Relaxed structures from a DFT study of the gas-phase protolysis Al(CH3)2Cl + CH3C(O)OH → Al(CH3C(O)O)(CH3)Cl + CH4

They can include metastable forms and fragments. Learned potentials proposed many of the starting structures.

A free molecule (1 Al, 3 C, 1 Cl, 6 H and 2 O atoms, singlet), relaxed in ωB97X-D3(BJ):
13
pbc="F F F"
Al -0.35 0.408 1.148
C -1.338 -1.073 1.893
H -0.871 -1.431 2.826
H -2.37 -0.775 2.141
H -1.392 -1.926 1.196
C 1.189 0.356 -2.251
H 1.69 1.328 -2.386
H 1.945 -0.436 -2.323
H 0.419 0.251 -3.025
C 0.566 0.357 -0.894
O 1.203 -0.026 0.146
O -0.627 0.771 -0.694
Cl -0.064 2.195 2.222

The reactants' complex (1 Al, 4 C, 1 Cl, 10 H and 2 O atoms, singlet), relaxed in ωB97X-D3(BJ):
18
pbc="F F F"
Al -0.504 -1.117 0.264
C 0.737 -1.992 1.485
H 0.298 -2.914 1.904
H 1.001 -1.346 2.34
H 1.677 -2.281 0.983
C -1.07 -1.842 -1.455
H -1.685 -2.748 -1.319
H -0.211 -2.125 -2.087
H -1.681 -1.123 -2.026
Cl -2.232 -0.262 1.368
C 1.155 2.75 -0.594
H 1.276 3.596 0.095
H 2.118 2.279 -0.823
H 0.712 3.133 -1.528
C 0.211 1.74 -0.019
O 0.384 0.525 -0.197
O -0.794 2.235 0.643
H -1.391 1.493 0.966
